| Formula | Space group | System | Theory | Remark | Result |
|---|---|---|---|---|---|
| HfSiO₄ | I4₁/amd, No. 141 | H–La defect pair (Hᵢ–La_Hf), charge +1, spin 1/2, about C1 symmetry, nucleus: Hf with 8 O at 2.03 to 2.30 Å, 2.08 Å from the atom with the most spin | hybrid DFT (HSE06) | the defect's images may have set the spin's place; the isotropic part lacks core polarization | smallest-magnitude principal value of the ¹⁷⁷Hf hyperfine tensor -16.6 MHz; ¹⁷⁷Hf principal hyperfine coupling constant (middle by magnitude) -17.7 MHz; ¹⁷⁷Hf HFC principal value A_ii (greatest in magnitude) -18.9 MHz |
| Cl-substituted TiO₂-terminated tetragonal SrTiO₃(001), initially bare, with 5.0 O per nm² each swapped for 2 Cl | - | 1.21 nm² cell | r2SCAN+rVV10 | a rebuilt layer, which a real surface needn't reach | mean Bader net atomic charge of added chlorine atoms bonded to 2 strontium and 1 titanium -0.72 e; mean Cl-Ti bond length for added Cl bonded to 2 Sr and 1 Ti 2.439 angstrom; mean Sr–Cl bond length for added Cl bonded to 2 Sr and 1 Ti 2.950 angstrom |
| Pd/ZrN(100) (single adatom, bare surface) | - | - | r2SCAN+rVV10 | this method missed its lab check on barriers; the program warned about an electronic state | lowest hopping diffusion barrier 0.185 eV |
| transfer of one hydrogen atom from AlH(CH₃)₂* to the surface, leaving Al(CH₃)₂*, on CoAl(110) (Al/Co-terminated, 3.3 preadsorbed CH₂CHCH₂/nm²) | - | 0.91 nm² cell | RPBE//rev-vdW-DF2 | - | forward activation barrier from the adsorbed reactant 0.18 eV; reverse activation energy relative to the separately adsorbed products 0.56 eV; transition-state energy referenced to the vapour-phase reactant -0.98 eV; change in transition-state energy from the clean surface, with both energies relative to the gas 0.81 eV |
| unpassivated, adsorbate-free Ge(001) surface, 2×1 | - | reaction SnH4(g) → SnH3* + H* (dissociative adsorption; SnH3 goes to the Sn atom and H to the Ge atom) at the two atoms of one dimer (bare Ge and bare Sn), 2.56 nm² cell | r2SCAN+rVV10 | - | zero-point energy correction to the activation energy from the adsorbed state -0.02 eV; ZPE correction to the apparent activation barrier, measured from the separated reactants 0.01 eV; zero-point vibrational contribution to ΔE_ads in the pre-reaction state 0.02 eV |
| Si₀.₅Ge₀.₅(100) 2×1 with a single F bonded to each dimer atom | - | etch step F2(g) → F (on a further Ge) + F (on the site's own Ge), with none of the surface's bonds parted, though Si-Ge is stretched to 2.9 Å (the first reaction of F2 near the Ge-Si dimer bond of (*Ge)2(*SiF)GeF), 1.22 nm² cell | r2SCAN+rVV10 | not checked against measurements; one random arrangement of the alloy | adsorption energy of the reactant in the initial state, negative when bound -0.22 eV |
| gas-phase ligand exchange Ir(hfac)(CO)2 + SiH3N(CH3)2 → Ir(N(CH3)2)(CO)2 + SiH3OC(CF3)(CHC(CF3)(O)) | - | hfac: hexafluoroacetylacetonate | r2SCAN-D4//ωB97X-D3(BJ) | not checked against measurements; the saddle lies below the separated products; a far lower saddle may exist | 298 K activation enthalpy for the singlet channel measured from the separated-reactant asymptote 41.9 kJ/mol |
| Si(NHSiH₃)F₂-NHSiH₃ + HO₂⁻ (O-O intact) in aqueous solution, Si-N bond cleavage (silicon nitride cluster model) | - | 3 further explicit waters, etchant at 1 mol/L, associative path | ωB97M-V/C-PCM//B3LYP-D4 | this method missed its lab check; in ωB97M-V/SMD it lies below a neighboring minimum, so is no barrier from that side | G_rel of the 2nd TS (H transfer, 25 °C, reference: reactants at infinite separation) 0.4 kJ/mol |
| solid Fe(C13H15N2)2 (C13H15N2 has SMILES CC(C)(C)[N-]c1cccc2cccnc12) | - | molecular crystal, space group C2/c, 4 formula units per primitive cell | rev-vdW-DF2 | - | D_calc 1.344 g cm⁻³; unit-cell length along the unique axis 14.258 angstrom |
| the reaction HfH(NH)* → Hf(NH)* + H* on Hf/N-terminated HfN(100) | - | - | r2SCAN+rVV10//rev-vdW-DF2 | this method puts whole depositions too far uphill | energy change of the surface reaction, each species adsorbed on its own 0.80 eV |
| gas-phase proton-transfer reaction Ta(CH₃)₂Cl₂F + HF → Ta(CH₃)Cl₂F₂ + CH₄ | - | - | ωB97X-D3(BJ) | - | Ta-F distance (new bond, first product) 1.88 angstrom; Mayer bond order of the new Ta-F bond in the first product 1.04; Hirshfeld partial charge on the Ta atom of the first product 0.75 e; d(H–C) of the new bond in the second product 1.10 angstrom; MBO of the newly formed H–C bond in product 2 1.00 |
| NH₂/NH-terminated β-Si₃N₄(0001) (6.0 NH₂ nm⁻², 6.0 NH nm⁻²) | - | band of the symmetric N-H stretch of weakly hydrogen-bonded NH2 bonded to Hf and Si (one mode per cell) at the reacting site before the step N-H* + N-HfCl3* → (N)2HfCl2* + HCl (earlier: HfCl4 binds at N-H and loses Cl as HCl), 1.5 nm² cell | DFT (PBEsol) | not checked against measurements | I_IR per cell (E ⊥ surface) 1.1 km/mol |